First-principles data

When HfTaSe4 (C2/m) is calculated with r2SCAN+rVV10, the density is 7.95 g/cm3, the formation energy ΔE_cp relative to the most competing phases is 44 meV/atom, the atomization energy per atom is 5.50 eV per atom and the electronic DOS g(E_F) is 0.34 per eV per atom.
We ran r2SCAN+rVV10 on Cr2BiLiO8 (R3) and found that its density is 4.10 g/cm3, its formation energy ΔE_cp relative to the most competing phases is 29 meV/atom and its atomization energy per atom is 4.67 eV per atom.
When Pd2CsSi2 (I4/mmm) is calculated with PBE, the density is 5.19 g/cm3, the atomization energy per atom is 3.79 eV per atom and the electronic DOS g(E_F) is 0.45 per eV per atom.
We ran r²SCAN on Al2CdS4 (P2_1) and found that its density is 3.06 g/cm3, its formation energy ΔE_cp relative to the most competing phases is 51 meV/atom and its atomization energy per atom is 3.98 eV per atom. In the lab, Al2CdS4 (I-4) shows a density of 3.04 g/cm³ (direct experimental density, not x-ray).
When NaNbN2 (R-3m) is calculated with r²SCAN, the density is 5.02 g/cm3 and the atomization energy per atom is 5.26 eV per atom.
We ran r²SCAN on cubic Laves phase Pt2Na and found that its density is 12.98 g/cm3, its formation energy ΔE_cp relative to the most competing phases is -195 meV/atom, its atomization energy per atom is 4.58 eV per atom and its electronic DOS g(E_F) is 0.35 per eV per atom.
When GaRh3Te6 (P-31m) is calculated with r²SCAN, the density is 7.99 g/cm3, the formation energy ΔE_cp relative to the most competing phases is 115 meV/atom, the atomization energy per atom is 3.65 eV per atom and the electronic DOS g(E_F) is 0.37 per eV per atom.
When PbThLaSb (Pmm2) is calculated with PBEsol, the density is 8.80 g/cm3 and the electronic DOS g(E_F) is 0.29 per eV per atom.
When Nb7TiB8S8 (P3m1) is calculated with r²SCAN, the density is 5.12 g/cm3, the atomization energy per atom is 6.09 eV per atom and the electronic DOS g(E_F) is 0.29 per eV per atom.
We ran r2SCAN+rVV10 on PdCsSb (P4/nmm) and found that its density is 6.26 g/cm3, its atomization energy per atom is 3.17 eV per atom and its electronic DOS g(E_F) is 0.811 per eV per atom.
When BeNa2F4 (Fd-3m) is calculated with r²SCAN, the density is 2.89 g/cm3, the formation energy ΔE_cp relative to the most competing phases is 63 meV/atom and the atomization energy per atom is 4.54 eV per atom. When BeNa2F4 (Pnma) is measured, the density is 2.47 g/cm³.
We ran r²SCAN on Si53Se (F-43m) and found that its density is 2.38 g/cm3, its formation energy ΔE_cp relative to the most competing phases is 41 meV/atom, its atomization energy per atom is 4.60 eV per atom and its electronic DOS g(E_F) is 0.11 per eV per atom.
We ran r²SCAN on Ra2BaZrO5 (P4/nmm) and found that its density is 7.42 g/cm3, its formation energy ΔE_cp relative to the most competing phases is 13 meV/atom and its atomization energy per atom is 5.90 eV per atom.
When In2NiY (Cmcm) is calculated with r²SCAN, the density is 7.61 g/cm3, the formation energy ΔE_cp relative to the most competing phases is -27 meV/atom, the atomization energy per atom is 3.93 eV per atom and the electronic DOS g(E_F) is 0.41 per eV per atom.
We ran r²SCAN on ZrNiS2 (P2/m) and found that its density is 5.22 g/cm3, its atomization energy per atom is 5.41 eV per atom and its electronic DOS g(E_F) is 0.098 per eV per atom.
We ran PBE on BePt (Cmcm) and found that its density is 14.55 g/cm3, its formation energy ΔE_cp relative to the most competing phases is 64 meV/atom, its atomization energy per atom is 5.31 eV per atom and its electronic DOS g(E_F) is 0.28 per eV per atom.
When Sn2Rb2O3 (C2/m) is calculated with r²SCAN, the density is 4.64 g/cm3 and the atomization energy per atom is 3.93 eV per atom.
We ran r2SCAN+rVV10 on NbLaO2F4 (P6_3/m) and found that its density is 4.94 g/cm3 and its atomization energy per atom is 6.31 eV per atom.
When Cd3Cs2Te4 (Ibam) is calculated with r²SCAN, the density is 5.21 g/cm3, the formation energy ΔE_cp relative to the most competing phases is -26 meV/atom and the atomization energy per atom is 2.41 eV per atom. As measured, Cd3Cs2Te4 (phase not stated) has a density of 5.54 g/cm³.
When Cu11V3Sb2 (P4mm) is calculated with LDA, the density is 9.15 g/cm3 and the electronic DOS g(E_F) is 0.36 per eV per atom.
We ran PBE on Au2Ba (P6/mmm) and found that its density is 10.11 g/cm3, its formation energy ΔE_cp relative to the most competing phases is -129 meV/atom, its atomization energy per atom is 3.42 eV per atom and its electronic DOS g(E_F) is 0.30 per eV per atom.
When BaCo2Ge2 (I4/mmm) is calculated with r²SCAN, the density is 6.59 g/cm3, the atomization energy per atom is 4.18 eV per atom and the electronic DOS g(E_F) is 0.29 per eV per atom.
We ran r²SCAN on double perovskite TaScCa2O6 and found that its density is 5.48 g/cm3, its formation energy ΔE_cp relative to the most competing phases is -31 meV/atom and its atomization energy per atom is 6.82 eV per atom.
We ran r²SCAN on Ir3RhBa2 (R-3m) and found that its density is 13.00 g/cm3, its atomization energy per atom is 5.28 eV per atom and its electronic DOS g(E_F) is 0.96 per eV per atom.